Computed values

- KNaMg2Bi2 (No. 99): PET-MAD-S 1.6 (machine-learned potential) Voigt–Reuss–Hill shear modulus 13.41 GPa, polycrystalline Young's modulus (Hill) 33.59 GPa, C11 55.41 GPa, C12 4.03 GPa, C13 13.78 GPa, C33 32.06 GPa
- Cd3ZnHgSe3Te2 (No. 8): Stillinger-Weber (force field) K0 51 GPa
- ZrRh2Li (P4/mmm), +3.6% shear strain between [110] and [001]: HSE12 calculated energy band gap 0.00 eV
- PtV2Si2 (P4/mbm): OFR2 N(E) within ~0.2 eV of EF 0.823 states/eV per atom
- WMoSi3C5 (R3m): HSE12s calculated energy band gap 0.00 eV
- Mg3Y4Al (P4/mmm): mBEEF volume 26.4 Å³ per atom
- CaSnO2 (No. 59): r2SCAN+D3(BJ) (remark: doubtful: it includes the strain energy of another functional's geometry) formation energy -2.25 eV/atom
- Mg2CoAl3 (P63/mmc): r2SCAN meta-GGA ρab (phonon-limited, 300 K) 31.94 μΩ cm, c-axis resistivity due to electron-phonon scattering at 300 K 19.66 μΩ cm, electron-phonon interaction constant lambda 0.411, electron mean free path (EMFP) at 300 K 6.117 nm
- CaAl2As2 (No. 166): r2SCAN meta-GGA lattice constant a 3.976 Å, lattice parameter c 25.51 Å, mass per unit volume 3.478 g/cm^3, average nearest-neighbor distance 2.615 Å
- TaMoSi2As2 (No. 99): HSE06 hybrid DFT calculated energy band gap 0.00 eV
- Ag3ZrF7 (No. 8), using the Ag3TiF7 cell parameters: DFT (PBEsol) (remark: without LO-TO splitting) highest Γ-point phonon frequency 553 cm⁻¹
- Ba6PtAg (No. 38): optPBE-vdW N(E) within ~0.2 eV of EF 1.117 states/eV per atom
- Ga2Si2O7 (Fd-3m): r2SCAN+rVV10 formation energy -2.43 eV/atom
- CsPbInCl6 (No. 149), uniaxially strained by -2.4% along [11-20]: PBEsol+D3(BJ) calculated energy band gap 3.37 eV
- KGeO3 (No. 99): r2SCAN-L volume 14.1 Å³ per atom
- SnSi3Ge4 (P3m1): HSE06 hybrid DFT (remark: without LO-TO splitting) highest Γ-point phonon frequency 466 cm⁻¹